DFT results

Calculations on the gas-phase ion-pair formation e⁻ + RuMe2 → RuMe⁺ + CH3⁻ + e⁻ with PBE0-D3(BJ)//ωB97X-D3(BJ) (remark: not checked against measurements; a ground state's spin is unsure) yield a thermochemical threshold at 0 K of 9.82 eV.
With transition-state theory on rev-vdW-DF2//r2SCAN+rVV10, we obtain for the reaction HfCpCl3 → Hf(C5H5)Cl2* + Cl* (with one of the surface's OH pulled off it and onto the Hf in the product's settled form; HfCpCl3 = trichloro(cyclopentadienyl)hafnium) on amorphous Al2O3 film surface with an areal OH density of 7.2/nm² (1.11 nm² cell, gas at 10 Pa) (remark: this method missed its lab check on sticking probabilities; includes a surface proton's move; one patch of a glass that a learned potential made; other bonds change too; the saddle may be that of another motion; the slab has a lower form) a log10 of the first-order rate constant for reaction of the adsorbed species, in s⁻¹, at 250 °C of 2.9.
With PBEsol + Boltzmann transport with a constant mean free path, we obtain for Ni4Ta5P4 (No. 87) (r2SCAN structure) (remark: the same calculation in r2SCAN missed its lab check) an apparent carrier concentration from the magnitude of the mean Hall coefficient at 295 K of 3.01 ×10²² cm⁻³ and a ratio of Hall mobility to mean free path (in nm) at 295 K of 0.878 cm²/Vs.
With hybrid DFT (HSE06), we obtain for a phosphorus-on-oxygen substitution in IGZO (No. 160) (on the 3a site with 3 Ga neighbours at a mean 1.91 Å) (remark: a lower state may be missing; an unsure finite-size correction; the host's gap may be too narrow; not checked against measurements) a (3+/5+) CTL above the VBM of 1.90 eV and a (3+/5+) CTL below the CBM of 1.14 eV.
With rev-vdW-DF2, we obtain for CHC(ads) → C2(ads) + H(ads) on the W(110) surface (remark: not checked against measurements) a surface reaction energy ΔE, each adsorbate in its own cell of -0.15 eV.
Calculations on a C atom (in C2H3O; bonded to O and C, and to O of the surface) of reacted acetic acid (split into C2H3O (on Hf and O) and OH (on Hf)) on HfO2(001) (monoclinic, clean surface) (coverage 0.95 per nm²) with r2SCAN on r2SCAN+rVV10 geometries (remark: the surface is metastable, as it has a lower form; other products may be lower; less sure, as electrons probably drifted into a level that the hole pulls down) yield a final-state Bader charge of C, including the core-hole charge of 0.52 e and a number of electrons gained by the adsorbate on core-hole formation from Bader analysis, which overestimates the charge transfer of 0.92.
Calculations on H2 adsorbed on a full inhibitor layer of hexafluoroacetylacetone (enol) (bound by Hhfac → C5HO2F6* + ½ H2; 2.5 per nm²) on bare Ru(0001) (1.57 nm² cell) with transition-state theory on r2SCAN+rVV10 (remark: this method missed its lab check on layers' densities and losses; the adsorbed molecule has a nearly broken bond) yield a log10(k_des/s⁻¹) for molecular desorption at 150 °C of 12.7.
Calculations on Zn and Sn co-doped wurtzite GaN (12.5% and 12.5% of cation sites, respectively) (stress-free, one quasi-random Ga36Zn6Sn6N48 cell) with DFT (PBEsol) (remark: not checked against measurements; the gap is narrow, which makes responses unsure) yield a kt² of 2.0 %.
Calculations on amorphous Ga2O3 with hybrid DFT (HSE06) (remark: a learned potential made the glass; not checked against measurements) yield an average effective electron mass of 0.298 mₑ.
Calculations on an ordered alloy with arsenic at a site fraction x = 1/32 on the silicon sublattice of elemental silicon (No. 227) (neutral Si31As cell of symmetry I-43m) with RPBE yield a mean a-axis lattice parameter in terms of the host cell of 5.499 angstrom.
With r2SCAN-D4//ωB97X-D3(BJ), we obtain for the gas-phase dissociative ionization e⁻ + B(allyl)Cl2 → BCl2⁺ + allyl + 2 e⁻ (remark: not checked against measurements) a thermochemical threshold at 0 K of 10.85 eV.
With ωB97M-V//ωB97X-D3(BJ), we obtain for CBr3⁻ formation by electron attachment to gas-phase CHBr3 with loss of a neutral hydrogen atom (remark: not checked against measurements) a thermochemical threshold at 0 K of 1.69 eV.
Calculations on AlN:Zn,Zr (4.17 and 4.17 cat%, respectively), layered hexagonal structure with the layers fixed flat (stress-free, one quasi-random Al44Zn2Zr2N48 cell) with HSE06 on r2SCAN+rVV10 geometries (remark: not checked against measurements) yield a relative energy with respect to the wurtzite phase of 201.5 meV per formula unit.
With PBEsol on r2SCAN geometries, we obtain for Sc_i in amorphous SiO2 (Fermi level at mid-gap) (remark: not checked against measurements; a learned potential made the glass) a stable charge state q of 1 e.
Calculations on a free-standing (112) film of 8 cation layers cut from tetragonal (P42/nmc) Hf0.5Zr0.5O2 (indexed on a 3.6 × 3.6 × 5.2 Å cell, Hf and Zr in alternate planes, with 4 H2O taken up on each face per 37 Å² cell) with r2SCAN+rVV10 (remark: the same calculation in HSE06 missed its lab check; it may have no barrier to the lower form; sensitive to the arrangement of H; only metastable; the k-mesh can miss a band edge) yield an E_vac − E_VBM(bulk) averaged over both surfaces of 6.33 eV.
Calculations on MgBaSi (No. 129) (r2SCAN structure) with r2SCAN + spin-orbit coupling + Boltzmann transport with a constant mean free path (remark: the same calculation in r2SCAN missed its lab check; its Fermi surface is small, so slight doping could change this greatly; the mean Hall coefficient's sign depends on the scattering that is assumed; so anisotropic that a polycrystal's value can lie far from the mean) yield an initial slope dρ_H/dB of the ordinary Hall resistivity for B ∥ a at 295 K (negative if electron-like) of -18.6 ×10⁻¹⁰ m³/C, a low-field ordinary Hall coefficient R_H at 295 K for B ∥ c of 39.7 ×10⁻¹⁰ m³/C and an ordinary Hall effect (OHE) coefficient averaged over orientations at 295 K (weak field, negative for electrons) of 0.825 ×10⁻¹⁰ m³/C.
Calculations on the reaction Sc(CH3NC(CH3)NCH2)* → Sc* + CH3NC(CH3)NCH2* on Al/Sc-terminated Al3Sc(111) with r2SCAN+rVV10//rev-vdW-DF2 (remark: this method puts whole depositions too far uphill) yield a surface reaction energy ΔE, each adsorbate in its own cell of 0.89 eV.
With transition-state theory on r2SCAN-D4//PBE0-D3(BJ), we obtain for the gas-phase reaction Zr(NEt2)4 → ZrH(NEt2)3 + EtN=CHMe (remark: not checked against measurements; the saddle lies below the separated products) a decadic logarithm of k∞ in s⁻¹ at a temperature of 200 °C of -4.9, a decadic logarithm of k∞ in s⁻¹ at a temperature of 300 °C of -1.7 and a decadic logarithm of k∞ in s⁻¹ at a temperature of 400 °C of 0.5.
Calculations on CO on dehydrated amorphous SiO2 with strained, exposed Si and 1.4 free OH/nm² (coverage 0.69 per nm², intact) with RPBE-D3//r2SCAN+rVV10 (remark: the same calculation in r2SCAN+rVV10 missed its lab check; one small patch, and a learned potential made the glass; the surface is metastable, as it has a lower form; at best metastable, as a reacted form is lower in r2SCAN+rVV10) yield an E_ad (negative values indicate attraction to the surface) of -0.24 eV.
With rev-vdW-DF2, we obtain for the reaction RuCl(CO)3* → Ru(CO)3* + Cl* on Al-terminated RuAl(100) (remark: this method puts whole depositions too far uphill) a surface reaction energy ΔE, each adsorbate in its own cell of -1.30 eV.
With DFT-LDA, we obtain for two-layer HfSe2 in antiparallel alignment with one layer translated half the way from AbC AcB to AbC BaC stacking (at +4% biaxial strain, sites lettered from the bottom, anions in capitals) (remark: not checked against measurements) an energy referenced to the AbC AcB stacking order of 12.89 meV per unit cell and a distance from the top atomic plane of the lower layer to the bottom atomic plane of the upper layer of 3.084 angstrom.
With HSE06 on r2SCAN geometries, we obtain for an In atom (bonded to 5 O; 3.64 Å from the defect) at an O vacancy holding two H (charge +2; as one H on metal and a hydroxyl; the missing O was bonded to 3 In; nearest metals In at 1.8 Å, In at 2.3 Å, In at 2.3 Å, In at 3.2 Å and In at 3.6 Å) in amorphous phase of In-Ga-Zn-O with 10:1:1 cation stoichiometry (remark: such values missed their lab check, which had only other elements; a learned potential made the glass) a C_Q (e²qQ/h) of ¹¹⁵In of -245 MHz.
Calculations on a chromium-on-silicon substitution in 4H-carborundum (on the quasi-cubic site of Si, net spin 3 μB at charge -1 and 4 μB at charge -2) with hybrid DFT (HSE06) (remark: such barriers missed their lab check, and real ones can be far lower) yield a classical electron capture barrier at charge -1 from the configuration coordinate diagram of 0.03 eV and an activation barrier for capture of an electron at charge -1, Marcus model of 0.03 eV.
With r2SCAN+rVV10 with HSE06 band edges, we obtain for a boron-on-tellurium substitution in rhombohedral dibismuth tritelluride (No. 166) (on the 6c site with 3 Bi + 2 Te neighbours at a mean 3.36 Å) (remark: spin-orbit coupling matters here, and is left out; this method missed its lab check) a (-/3+) CTL above the VBM of 0.35 eV and a (-/3+) CTL below the CBM of 0.49 eV.